[DFT (PBEsol)] Y₃Ru₂In in P4/mmm: cell volume per atom = 21.2 A^3/atom
[rSCAN] ScNbAl₄ in F4̄3m: cell volume per atom = 16.7 A^3/atom
[DFT (PBEsol)] Cd₄MgZnSe₅Te in Cm, -2% (001) biaxial strain: wavenumber of the lowest-lying optical phonon at the Brillouin zone centre (negative if imaginary) = 30.28 cm⁻¹
[DFT (PBEsol)] CdZn₃Se₂Te₂ in R3m (remark: without LO-TO splitting): highest optical phonon frequency at Γ = 222 cm⁻¹
[WC] CrCu₃ in Pm3̄m (remark: not the ground state): net magnetization = 1.05 μB per atom
[r²SCAN+SOC] SrAg₅ in F4̄3m: E_form = -0.14 eV/atom
[MACE-MPA-0 (machine-learned potential)] Ti₂NiAl₈ in P4/mmm: Voigt–Reuss–Hill shear modulus = 69.15 GPa, Hill-averaged Young's modulus = 172.8 GPa, C11 = 192.8 GPa, C12 = 65.04 GPa, C13 = 79.85 GPa, C33 = 198.9 GPa
[PET-OMAD-S (machine-learned potential)] MoSi2-type Au₂Al in I4/mmm, +2% (110) biaxial strain (remark: without LO-TO splitting): highest optical phonon frequency at Γ = 235 cm⁻¹